First-principles data

r2SCAN meta-GGA predicts that Sn$_2$MgY$_2$ in P4/mbm, No. 127 has a formation energy from the elements of -0.73 eV per atom.
r2SCAN meta-GGA predicts that AlIr$_4$Y$_2$Ge$_3$ in P$\bar{4}$m2, No. 115 has an interband imaginary permittivity ε″ at 3 eV of 11 and an interband imaginary permittivity ε″ at 5 eV of 7.5.